amorphous phase of In-Ga-Zn-O with 10:1:1 cation stoichiometry, O atom (bonded to 2 In and 1 Ga; 3.52 Å from the defect) at interstitial H (charge -1; as a hydroxyl; nearest metals In at 2.5 Å, In at 2.7 Å, In at 2.8 Å, Ga at 2.8 Å and Ga at 2.9 Å) by r2SCAN (remark: not checked against measurements; a learned potential made the glass; it may ionize in a larger cell; metals trap two of the electrons, and in HSE06 such forms are almost never as stable as charge +1; without the cell's charged background, about 0.2 eV higher per unit of positive charge; with the core hole its sign may differ) => ΔEB(O 1s, initial state) with respect to the pristine-film O average -0.68 eV, change in the atom's initial-state O 1s binding energy on introducing the defect -0.36 eV
non-crystalline In-Zn oxide of metal composition In:Zn = 2:1, O atom (bonded to 3 In and 1 Zn; 3.99 Å from the defect) at an O vacancy holding two H (charge +2; as one H on metal and a hydroxyl; the missing O was bonded to 2 In and 2 Zn; nearest metals Zn at 2.2 Å, In at 2.2 Å, Zn at 2.3 Å, In at 2.6 Å and In at 2.9 Å) by r2SCAN (remark: not checked against measurements; a learned potential made the glass; includes a lasting rearrangement of the glass; without the cell's charged background, about 0.2 eV higher per unit of positive charge; with the core hole its sign may differ) => ΔEB(O 1s, initial state) with respect to the pristine-film O average 0.42 eV, change in the atom's initial-state O 1s binding energy on introducing the defect 0.14 eV
non-crystalline In-Zn oxide of metal composition In:Zn = 1:5, O atom (bonded to 2 In and 2 Zn; 3.36 Å from the defect) at interstitial H (charge -1; as a hydroxyl; nearest metals Zn at 2.4 Å, Zn at 2.4 Å, Zn at 2.7 Å, Zn at 2.7 Å and Zn at 3.0 Å) by r2SCAN (remark: not checked against measurements; a learned potential made the glass; it may ionize in a larger cell; metals trap two of the electrons, and in HSE06 such forms are almost never as stable as charge +1; includes a lasting rearrangement of the glass; without the cell's charged background, about 0.2 eV higher per unit of positive charge; with the core hole its sign may differ) => ΔEB(O 1s, initial state) with respect to the pristine-film O average 0.39 eV, change in the atom's initial-state O 1s binding energy on introducing the defect -0.14 eV
non-crystalline Ga-Zn oxide of metal composition Ga:Zn = 5:1, O atom (bonded to 2 Ga and 1 Zn; 1.61 Å from the defect) at interstitial H (charge -1; as a hydroxyl; nearest metals Ga at 2.4 Å, Ga at 2.5 Å, Ga at 2.5 Å, Ga at 2.6 Å and Zn at 2.6 Å) by r2SCAN (remark: not checked against measurements; a learned potential made the glass; metals trap two of the electrons; includes a lasting rearrangement of the glass; without the cell's charged background, about 0.2 eV higher per unit of positive charge; with the core hole its sign may differ) => ΔEB(O 1s, initial state) with respect to the pristine-film O average 0.03 eV, change in the atom's initial-state O 1s binding energy on introducing the defect 0.32 eV
amorphous In-Ga-Zn oxide (In:Ga:Zn = 3:1:1), O atom (bonded to 4 In; 3.61 Å from the defect) at an O vacancy (charge 0; the missing O was bonded to 2 In and 2 Zn; nearest metals In at 1.6 Å, In at 1.8 Å, Zn at 2.3 Å, Zn at 2.5 Å and Zn at 3.2 Å) by r2SCAN (remark: not checked against measurements; a learned potential made the glass; includes a lasting rearrangement of the glass; with the core hole its sign may differ) => ΔEB(O 1s, initial state) with respect to the pristine-film O average 0.26 eV, change in the atom's initial-state O 1s binding energy on introducing the defect -0.16 eV
amorphous phase of In-Ga-Zn-O with 2:1:3 cation stoichiometry, O atom (bonded to 4 Zn; 3.04 Å from the defect) at an O vacancy holding one H (charge +1; as H on metal; the missing O was bonded to 2 In and 2 Zn; nearest metals Zn at 2.0 Å, In at 2.3 Å, In at 2.3 Å, Zn at 3.0 Å and Zn at 3.1 Å) by r2SCAN (remark: not checked against measurements; a learned potential made the glass; without the cell's charged background, about 0.2 eV higher per unit of positive charge; with the core hole its sign may differ) => ΔEB(O 1s, initial state) with respect to the pristine-film O average 0.43 eV, change in the atom's initial-state O 1s binding energy on introducing the defect 0.08 eV
amorphous In-Ga-Zn oxide (In:Ga:Zn = 1:4:1), O atom (bonded to 2 In, 1 Ga and 1 Zn; 3.28 Å from the defect) at interstitial H (charge -1; as H on metal; nearest metals In at 1.7 Å, Ga at 2.6 Å, In at 2.7 Å, Ga at 2.8 Å and Zn at 2.8 Å) by r2SCAN (remark: not checked against measurements; a learned potential made the glass; usually not the lowest form at this charge; without the cell's charged background, about 0.2 eV higher per unit of positive charge; with the core hole its sign may differ) => ΔEB(O 1s, initial state) with respect to the pristine-film O average 0.18 eV, change in the atom's initial-state O 1s binding energy on introducing the defect -0.04 eV
amorphous In-Ga-Zn oxide (In:Ga:Zn = 3:2:1), O atom (bonded to 3 In; 3.22 Å from the defect) at interstitial H (charge -1; as a hydroxyl; nearest metals In at 2.4 Å, Zn at 2.4 Å, In at 2.5 Å, Ga at 2.6 Å and In at 3.1 Å) by r2SCAN (remark: not checked against measurements; a learned potential made the glass; metals trap two of the electrons, and in HSE06 such forms are almost never as stable as charge +1; without the cell's charged background, about 0.2 eV higher per unit of positive charge; with the core hole its sign may differ) => ΔEB(O 1s, initial state) with respect to the pristine-film O average -0.26 eV, change in the atom's initial-state O 1s binding energy on introducing the defect 0.10 eV